Task: estimate the r²SCAN+D3(BJ) result for an ultrathin sheet of SeTeZr in P63mc (3L).
Answer: cleavage energy 0.34 J m-2

Q: What does DFT-HSE06 give for Ge replacing W (5-fold site) in La2O9W2 in P-1 (sublattice concentration 1/4)?
A: The length of lattice vector a is 7.081 Å, the b is 7.226 Å, the c-axis lattice parameter is 7.240 Å, the average distance from the impurity site to the 5 nearest atoms is 1.815 Å and the ΔV_atom/V_atom is -1.288 %.

Q: What does DFT-HSE06 give for the (101) surface of Mg3Zr4 in I4/mmm (9.1 Å film) (remark: doubtful: it includes the strain energy of another functional's geometry)?
A: The E_surf is 1.59 J m-2.

Task: estimate the HSE03 result for the (110) surface of CaYRh2 in P4/mmm (4.8 Å film).
Answer: DOS near E_F (about ±0.2 eV) 0.417 states/eV per atom